At the v2-sregTM level, a (100)-oriented Ti3Nb2C5 surface in C2/m, No. 12 (4.4 Å thick film) shows a vacuum work function of 4.2 eV. According to r2SCAN+D3(BJ), a (11-20)-oriented AuYO2 surface in R-3m, No. 166 (12.4 Å thick film) has an electron affinity of 1.7 eV. At the DFT (PBEsol) level, a magnesium substitutional on lanthanum in rhombohedral CuLaO3 (1 out of 8) shows a substitution energy E_sub of 4.9 eV. According to DFT (PBEsol), a (100)-oriented GaCuSr2O3S surface in P4/nmm, No. 129 (3.8 Å thick film) (remark: doubtful) has a vacuum work function of 3.6 eV. At the DFT-LDA level, HgZnMg2Si4As8 in Pm, No. 6 (remark: doubtful: it includes the strain energy of another functional's geometry) shows a ΔE_mix vs. Ama2 MgHgSi2As4 and Ama2 MgZnSi2As4 of 1.905 meV atom⁻¹. At the DFT (r2SCAN) level, Fe13CoIr2 in P4/mmm shows a density of electronic states g(E) within roughly 0.4 eV on either side of the Fermi level of 0.559 states/eV per atom, a spin polarisation in the vicinity of the Fermi level of -32.96 %, a VRH shear modulus G of 92.71 GPa, a Hill-averaged Young's modulus of 241.4 GPa, a stiffness matrix element C11 of 287.5 GPa and a stiffness matrix element C12 of 164.9 GPa. According to r2SCAN+rVV10, a rhenium substitutional on niobium in layered NbLiO2 (1 out of 8) has a total spin moment per cell of 2 μ_B and a maximum local spin moment of 0.642 μ_B. At the hybrid DFT (HSE06) level, a (11-20)-oriented NbZrHf2N4 surface in R-3m, No. 166 (4.7 Å thick film) shows a density of electronic states g(E) within roughly 0.2 eV on either side of the Fermi level of 0.481 states/eV per atom. According to DFT (r2SCAN), Mo substituting for Nb in Hf4NbC4 in I4/m (1 in 4) has a substitution energy E_sub of 0.9 eV. According to hybrid DFT (HSE06), a (001)-oriented GeSi4 surface in I4_1/amd, No. 141 (H-passivated thin film, t = 6.8 Å) has a slab thickness between the outermost non-H nuclei of 5.444 Å and a d_min (non-H atoms only) of 2.345 Å. According to HSE12, a (010)-oriented Ga2In2La3 surface in C2/m, No. 12 (8.3 Å thick film) has a calculated band gap of 0.0 eV. According to DFT (PBEsol), AuAgCaSiS4 in C2, No. 5 (remark: doubtful: the cell and its end members may not have kept one structure) has a ΔE_mix vs. I222 CaAu2SiS4 and I222 CaAg2SiS4 of 7.587 meV atom⁻¹. According to WC, an iron substitutional on molybdenum (site 2 of 2) in Ru5Mo3 in P-6m2, No. 187 (16.7% Fe doping) has a density of electronic states g(E) within roughly 0.4 eV on either side of the Fermi level of 0.987 states/eV per atom. According to DFT (PBEsol), the (10-10) surface of V5Cr in P63/mmc (4.3 Å film) has a vacuum work function of 4.2 eV. At the DFT (PBEsol) level, a (110)-oriented Pd3Te2 surface in Cmcm, No. 63 (11.1 Å thick film) shows an E_surf of 0.8 J m⁻². According to mTASK, the (10-10) surface of SrMgAg2Ga2 in P-3m1 (11.6 Å film) has a vacuum work function of 3.7 eV. At the r2SCAN+D3(BJ) level, a neutral vacant oxygen site (site 1 of 9) in MgC5P2H16O9Cl2 in P-1, No. 2 (70-site supercell) shows an average outward displacement of the defect's nearest neighbors of -0.671 Å and a largest displacement magnitude among host-lattice atoms of 0.807 Å. At the r2SCAN+D3(BJ) level, a nanosheet of HfSHBr in R3m, No. 160 (1-layer) (remark: doubtful) shows an IP of 6.9 eV. At the hybrid DFT (HSE06) level, a (001)-oriented TaGaO4 surface in C2/m, No. 12 (6.4 Å thick film) shows an IP of 7.9 eV. According to DFT (r2SCAN), a (100)-oriented Au5Pd7 surface in C2/m, No. 12 (19.2 Å thick film) has a vacuum work function of 5.2 eV. According to DFT (PBEsol), Zn6S5Te in C2, No. 5 has an isotropic aggregate VS of 2.652 km s⁻¹ and a ΘD (elastic) of 322.5 K. According to DFT (PBEsol), a neutral palladium antisite on the indium site in InPd2SrSi in P4/nmm, No. 129 (30-atom host supercell, chemical potentials taken from the elemental phases) has a ΔEf of 0.2 eV. At the DFT (PBEsol) level, a tellurium substitutional on chlorine (site 2 of 2) in NiCl2 in P6_3mc, No. 186 (1 out of 16) (remark: doubtful: it includes the strain energy of another functional's geometry) shows a substitution energy E_sub of 1.7 eV. At the HSE12 level, GaIn2Mg3Ca3 in P-62m, No. 189 shows a calculated band gap of 0.0 eV.